Computed values

Crystal & Theory & Remark & Result \\
\hline
dissociation of adsorbed CH3N into CH3* and N* on Si-terminated NiSi2(111) & harmonic transition-state theory on optB88-vdW//rev-vdW-DF2 & the same calculation in rev-vdW-DF2 missed its lab check on barriers & base-10 logarithm of the forward reaction rate constant in s⁻¹ at 200 °C -6.8; base-10 logarithm of the forward reaction rate constant in s⁻¹ at 300 °C -3.2; base-10 logarithm of the forward reaction rate constant in s⁻¹ at 400 °C -0.6; log10 of the backward rate constant in site⁻¹ s⁻¹ at 300 °C and unit coverages -6.2 \\
loss of one Cl atom from adsorbed AlBrCl to the Al/Sc-terminated Al3Sc(111) surface, leaving AlBr* and Cl* & harmonic transition-state theory on r²SCAN+rVV10//rev-vdW-DF2 & the same calculation in rev-vdW-DF2 missed its lab check on barriers & base-10 logarithm of the forward reaction rate constant in s⁻¹ at 200 °C 10.3; base-10 logarithm of the forward reaction rate constant in s⁻¹ at 300 °C 10.7; base-10 logarithm of the forward reaction rate constant in s⁻¹ at 400 °C 11.0; log10 of the backward rate constant in site⁻¹ s⁻¹ at 300 °C and unit coverages 9.6 \\
*NBN → *BN + *N over Ir(211) & harmonic transition-state theory on r²SCAN+rVV10//rev-vdW-DF2 & the same calculation in rev-vdW-DF2 missed its lab check on barriers; the barrier may be too low, as DFT didn't follow the whole path & base-10 logarithm of the forward reaction rate constant in s⁻¹ at 200 °C 7.4; base-10 logarithm of the forward reaction rate constant in s⁻¹ at 300 °C 8.3; base-10 logarithm of the forward reaction rate constant in s⁻¹ at 400 °C 9.0; log10 of the backward rate constant in site⁻¹ s⁻¹ at 300 °C and unit coverages -1.7 \\
Mo(CH2CHCH2)4* → Mo(CH2CHCH2)3* + CH2CHCH2* on Mo(110) & harmonic transition-state theory on r²SCAN+rVV10//rev-vdW-DF2 & the same calculation in rev-vdW-DF2 missed its lab check on barriers & base-10 logarithm of the forward reaction rate constant in s⁻¹ at 200 °C 5.5; base-10 logarithm of the forward reaction rate constant in s⁻¹ at 300 °C 6.8; base-10 logarithm of the forward reaction rate constant in s⁻¹ at 400 °C 7.8; log10 of the backward rate constant in site⁻¹ s⁻¹ at 300 °C and unit coverages -34.0; base-10 logarithm of the reactive sticking coefficient at 300 °C 0.0 \\
CHCHCHCHCHO* + O* → CCHCHCHCHO* + OH* on Ni(111) & harmonic transition-state theory on rev-vdW-DF2 & this method missed its lab check on barriers & 200 °C forward rate constant per site at unit coverages, log10(k/s⁻¹) 0.3; 300 °C forward rate constant per site at unit coverages, log10(k/s⁻¹) 2.5; 400 °C forward rate constant per site at unit coverages, log10(k/s⁻¹) 4.1; log10 of the backward rate constant in site⁻¹ s⁻¹ at 300 °C and unit coverages 4.1 \\
decomposition of the TaBr adsorbate to Ta and Br adatoms on silicon-terminated TaSi2(10-12) & harmonic transition-state theory on rev-vdW-DF2 & this method missed its lab check on barriers & base-10 logarithm of the forward reaction rate constant in s⁻¹ at 200 °C -2.7; base-10 logarithm of the forward reaction rate constant in s⁻¹ at 300 °C 0.0; base-10 logarithm of the forward reaction rate constant in s⁻¹ at 400 °C 1.8; log10 of the backward rate constant in site⁻¹ s⁻¹ at 300 °C and unit coverages 10.6 \\
the reaction Al(C2H5)* + H* → Al* + C2H6* on Al/Rh-terminated RhAl(110) & harmonic transition-state theory on optB88-vdW//rev-vdW-DF2 & the same calculation in rev-vdW-DF2 missed its lab check on barriers & 200 °C forward rate constant per site at unit coverages, log10(k/s⁻¹) -5.7; 300 °C forward rate constant per site at unit coverages, log10(k/s⁻¹) -2.4; 400 °C forward rate constant per site at unit coverages, log10(k/s⁻¹) -0.1; log10 of the backward rate constant in site⁻¹ s⁻¹ at 300 °C and unit coverages 2.3 \\
the reaction N2* → 2 N* on Ru(0001) & harmonic transition-state theory on optB88-vdW//rev-vdW-DF2 & the same calculation in rev-vdW-DF2 missed its lab check on barriers & base-10 logarithm of the forward reaction rate constant in s⁻¹ at 200 °C -3.5; base-10 logarithm of the forward reaction rate constant in s⁻¹ at 300 °C -0.8; base-10 logarithm of the forward reaction rate constant in s⁻¹ at 400 °C 1.1; log10 of the backward rate constant in site⁻¹ s⁻¹ at 300 °C and unit coverages -13.3; base-10 logarithm of the reactive sticking coefficient at 300 °C -10.1 \\